Calculated properties

Calculations on a Hf atom (bonded to 3 N and 5 C, and to F of the surface) of intact adsorbed HfCp(NMe2)3 on monoclinic HfO₂(1̄11) fluorinated to 18.3 F atoms/nm² (coverage 0.76 per nm²) with HSE06 ΔSCF on r2SCAN+rVV10 geometries (remark: its lab check passed, but had no case like this; the surface is metastable, as it has a lower form; a bond of the surface opens; less sure for a transition metal in a compound) yield a ΔE_B(Hf 4f7/2) relative to the substrate line of -1.34 eV.